Compound; Space group; Case; Theory; Remark; Result
bixbyite In2O3; Ia-3; C on O's site next to Ge on In's site, charge +3, C1 symmetry, local vibrational mode: the 2nd highest of 4, mainly a stretch of O-C; DFT-r2SCAN; its lab check passed, but had no case like this; "change in harmonic wavenumber when the defect's carbon-12 atom is replaced by carbon-13 -33.8 cm-1; harmonic wavenumber shift Δν for ¹⁸O-for-¹⁶O substitution at one oxygen atom 1.29 Å from the defect's carbon -24.1 cm-1"
monoclinic (P21/c) ZrO2 with Sc on 6.25% of the cation sites and compensating vacancies on 1.56% of the O sites; -; stress-free, one quasi-random Zr30Sc2O63 cell; r²SCAN+rVV10; not checked against measurements; ε∞ (mean) 4.83
α-LuAlB4; -; DFT-r2SCAN optimised structure, c0 < a0 < b0; DFT-HSE06; -; vF (Fermi-surface average) 8.76 ×10⁵ m/s
the reaction Al(CH3)2Cl* + CoCl2* → Al(CH3)2Cl2* + CoCl* on Al/Co-terminated CoAl(110); -; -; rev-vdW-DF2; "this method puts whole depositions too far uphill; a bond is so stretched that an adsorbate may be little more than its pieces; a pose with a barely broken bond is lower; the program warned about an electronic state"; energy of reaction with all species adsorbed separately -0.66 eV
amorphous In-Ga-Zn oxide (In:Ga:Zn = 2:1:1); -; In atom (bonded to 6 O at 2.13 to 2.47 Å), defect-free, quenched sample 7; r²SCAN with semicore states; "such values missed their lab check, which had only other elements; a learned potential made the glass"; quadrupole coupling constant C_Q of ¹¹⁵In -193 MHz
an extra Li atom in hydrogenated amorphous carbon (a-C:H) with 36% H; -; mean over cells' lowest sites; PBEsol on r²SCAN geometries; "not checked against measurements; the glass is a bond-switching model; charge or spin leaves the guest in some cells"; trap level Et − Ev (+/0) 1.09 eV
shorted AlN thin-film capacitor (wurtzite structure, (0001) orientation) with ZrB2(0001) electrodes terminated by zirconium; -; 8 cation layers thick, AlB2-type ZrB2 strained to match the film, single domain with abrupt interfaces, layers numbered along the polarization direction; r²SCAN+rVV10; not checked against measurements; "mean net Bader charge on the cations of cation layer 1 2.39 e; mean net Bader charge on the cations of cation layer 2 2.40 e; mean net Bader charge on the cations of cation layer 3 2.40 e; mean net Bader charge on the cations of cation layer 4 2.40 e; mean net Bader charge on the cations of cation layer 5 2.40 e; mean net Bader charge on the cations of cation layer 6 2.40 e"
gas-phase reaction Ge(NCO)4 → Ge(NCO)3 + NCO; -; -; r²SCAN-D4//PBE0-D3(BJ); not checked against measurements; DH_298 (bond dissociation enthalpy) 374.6 kJ/mol
Ti3Pt5; Ibam; r2SCAN structure, axes a < c < b; PBEsol + Boltzmann transport with a constant mean free path; the same calculation in r2SCAN missed its lab check; "apparent carrier concentration from the magnitude of the mean Hall coefficient at 295 K 3.59 ×10²² cm⁻³; Hall mobility per nanometre of carrier mean free path (T = 295 K) 0.828 cm²/(V s)"
methylated a-SiO2 slab modeling SiOCH, bearing 2.8 Si-CH3 groups and 1.4 OH groups per nm²; -; reaction O-H* + Hf(MeCp)2Me2 → O-Hf(MeCp)Me2* + MeCpH (Hf(MeCp)2Me2 = dimethylbis(methylcyclopentadienyl)hafnium), 1.45 nm² supercell; r²SCAN+rVV10; "one patch of a glass that a learned potential made; the slab may have a lower form"; bond distance of the new Hf-O bond in the final state 1.95 angstrom
an isolated pair of neutral Zr and Bi atoms; -; lowest electronic state found, classical scattering by the repulsive part of the potential, Bi striking Zr at rest, by laboratory energy; scalar-relativistic r²SCAN; not checked against measurements; "elastic stopping cross section at 329 eV 824 eV Å²; elastic stopping cross section at 987 eV 1560 eV Å²; elastic stopping cross section at 3291 eV 2930 eV Å²; elastic stopping cross section at 9873 eV 4840 eV Å²"
Co in the Σ = 5 (310) symmetric tilt boundary of fcc Cu, tilt axis [001]; -; substitutional at Cu site, 1.24 solute atoms/nm²; DFT-r2SCAN; -; "minimum Co-Cu distance 2.58 angstrom; net Bader charge of the Co solute atom 0.33 e; GB expansion along the plane normal, referenced to the clean GB 0.01 angstrom; Co impurity moment 1.98 Bohr magnetons"
CsCl-type NiAl(110) / Si-terminated fluorite NiSi2(111) junction; -; listed bottom to top, common cell with 12:11 surface unit cells, peak strain 1.8%, successive crystals' close-packed directions rotated 6°; DFT-r2SCAN; an idealized interface; "interlayer spacing (between the lower NiAl and the upper NiSi2) 2.01 Å; minimum distance between Al in the bottom NiAl layer and Si in the top NiSi2 layer 2.39 angstrom; minimum distance between Al in the bottom NiAl layer and Ni in the top NiSi2 layer 2.74 angstrom; minimum distance between Ni in the bottom NiAl layer and Si in the top NiSi2 layer 2.19 angstrom; shortest Ni-Ni distance (between the lower NiAl and the upper NiSi2) 2.52 Å"
hydrogen interstitial (H_i) in a-In-Ga-Zn-O with In:Ga:Zn = 1:1:2; -; O–(2 In, 1 Zn) sites, mean value; DFT-r2SCAN; "a learned potential made the glass; not checked against measurements"; ΔE_site relative to the average oxygen site (charge +1) -0.37 eV
amorphous InGaZnO4 of low density (5.24 g/cm³); -; "O atom (bonded to 1 In, 1 Ga and 1 Zn; 3.99 Å from the defect) at an O vacancy (charge 0; the missing O was bonded to 1 In, 1 Ga and 1 Zn; nearest metals Ga at 1.5 Å, Zn at 1.7 Å, In at 2.3 Å, Zn at 3.0 Å and Zn at 3.2 Å)"; DFT-r2SCAN; "not checked against measurements; a learned potential made the glass; the structure isn't a minimum in HSE06; with the core hole its sign may differ"; "O 1s binding energy shift in the initial-state approximation, relative to the O mean in the pristine film -0.17 eV; initial-state O 1s core-level binding energy shift relative to the same atom in the defect-free structure -0.06 eV"
P substituting for one Si atom at a depth of 0.5 Å in Si-terminated tetragonal WSi2(112); -; -; RPBE on rescaled rev-vdW-DF2 geometries; the same calculation in rev-vdW-DF2 missed its lab check on pure metals; "ΔE for host + PH3(g) → host with P in place of one Si + 3/2 H2(g) + Si(s) -0.27 eV; E_segr from a like site at 4.4 Å depth to this site (negative if exothermic) -0.51 eV"
the gas-phase dissociative electron attachment e⁻ + ScCl2(NCO) → ScCl(NCO) + Cl⁻; -; -; r²SCAN-D4//ωB97X-D3(BJ); not checked against measurements; thermochemical threshold at 0 K 1.78 eV
GeO2 in non-crystalline form; -; reaction Ge-O + H2O → Ge-OH + H-O of one molecule with one Ge-O bond, molecular precursor state at one 126° Ge–O–Ge bridge selected for a low transition state, bond to be broken 1.75 Å, 4 O on the attacked Ge, 2 Ge on the leaving O; r²SCAN+rVV10; a learned potential made the glass; "net charge on the attacked Ge by Bader partitioning 2.57 e; Bader effective charge of the departing O atom -1.23 e; Bader charge of the oxygen from the molecule -1.28 e; transferred-H Bader charge 0.65 e"
a-In–Ga–Zn–O with cation ratio In:Ga:Zn = 4:1:1; -; In atom (bonded to 5 O at 2.06 to 2.24 Å), quenched sample no. 1, free of defects; HSE06 on r²SCAN geometries; "such values missed their lab check, which had only other elements; a learned potential made the glass"; quadrupole coupling constant C_Q of ¹¹⁵In 298 MHz
Zr3Al; No. 221; O at an interstitial site; RPBE; not checked against measurements; "formation energy relative to the most stable O site in the extreme Zr-rich limit, where a native defect has zero formation energy 0.00 eV; formation energy relative to the most stable O site in the extreme Al-rich limit, where a native defect has zero formation energy 0.00 eV; E_f − E_f,min for O sites at mid-range chemical potentials 0.00 eV"
Σ37 (610)[001] symmetric tilt grain boundary in bcc W; -; -; RPBE; the same calculation in r2SCAN missed its lab check; σGB (grain boundary energy) 2.142 J/m^2
the gas-phase abstraction WOF4 + CH3 → WOF3 + CH3F; -; -; PW6B95-D3(BJ)//ωB97X-D3(BJ); "the same calculation in ωB97M-V missed its lab check on transition metals' reaction enthalpies; strong spin-orbit coupling is left out"; enthalpy of reaction at 298 K 66.3 kJ/mol
decomposition SiF2I2* → SiFI2* + F* over MnP-structured RhSi (011), Si termination, axes b < a < c; -; -; rev-vdW-DF2; "this method missed its lab check; the path may rise further; only an estimate, as no saddle converged; further bonds break past the saddle"; "Ea from the adsorbed reactant 0.17 eV; Ea,app (from the gas-phase reactant) -0.53 eV"
gaseous AsH(OH); -; name: hydrido(hydroxo)arsenic; binary-encounter-Bethe (BEB) theory on Hartree-Fock orbitals with an ωB97M-V threshold; not checked against measurements; "total electron-impact ionization cross section Q_ion(10 eV) 0.213 Å²; total electron-impact ionization cross section Q_ion(12 eV) 0.569 Å²; total electron-impact ionization cross section Q_ion(15 eV) 1.27 Å²; total electron-impact ionization cross section Q_ion(20 eV) 2.56 Å²; total electron-impact ionization cross section Q_ion(30 eV) 4.35 Å²; total electron-impact ionization cross section Q_ion(50 eV) 5.71 Å²"
CHOH adsorbed at the (011) face of IrSi with Si termination (axis convention b < a < c); -; -; rev-vdW-DF2; -; "Bader charge on the adsorbate (net) -0.09 e; change in work function due to adsorption of one adsorbate per 1.57 nm² -0.01 eV; highest harmonic wavenumber of the adsorbate 3449 cm-1"
one Cu atom on suspended single-layer 1H-NbS2 with two vertically aligned S vacancies, one per face; -; -; RPBE on rev-vdW-DF2 geometries; not checked against measurements; through-plane migration barrier across the sheet from the landing site 1.48 eV
isolated iridium adatom at an A step on Ir(111); -; -; RPBE; -; energy change for attachment to the step from the lower terrace, relative to the terrace site -1.428 eV
amorphous In-Ga oxide (In:Ga = 2:1); -; "In atom (with a share of the trapped electrons; neighbours O at 2.10, 2.15, 2.25 and 2.27 Å; nearest metal Ga at 2.60 Å; 4.53 Å from the defect) at interstitial H (charge -1; as a hydroxyl; nearest metals Ga at 2.4 Å, In at 2.7 Å, In at 2.8 Å, In at 2.8 Å and In at 3.2 Å)"; LAK ΔSCF on r²SCAN geometries; "not checked against measurements; a learned potential made the glass; it may ionize in a larger cell; metals trap two of the electrons, and in HSE06 such forms are almost never as stable as charge +1; without the cell's charged background, about 0.2 eV higher per unit of positive charge"; In 3d binding energy relative to the average for indium in the defect-free film -0.61 eV
gaseous AlH3(OH2); -; name: aquatrihydridoaluminium; CCSD(T)//ωB97X-D3(BJ); "not checked against measurements; the ion is at best metastable"; anion VDE (anion is a weakly bound complex of fragments) 1.43 eV
monoclinic hafnium(IV) oxide; -; Ir at an interstitial site, total magnetic moment 1 μB for q = +2 and 0 μB for q = +1; DFT-HSE06; "the host also self-traps holes; such energies were too low in their lab check"; "vertical emission energy for radiative capture of a hole by the defect in charge state +1 1.41 eV; vertical excitation energy from the VBM to the defect level, initial charge state +2 3.32 eV"
amorphous In-Zn oxide (In:Zn = 2:1); -; O atom (bonded to 4 In and 1 Zn at 2.09 to 2.51 Å), defect-free, quenched sample 1; DFT-r2SCAN; "such values missed their lab check; a learned potential made the glass"; "electric quadrupole coupling constant C_Q of the O-17 nucleus 1.63 MHz; electric-field-gradient (EFG) asymmetry η 0.80"
the gas-phase dissociative electron attachment e⁻ + SnCl2(OMe) → SnCl(OMe) + Cl⁻; -; -; ωB97M-V//ωB97X-D3(BJ); not checked against measurements; thermochemical threshold at 0 K -1.80 eV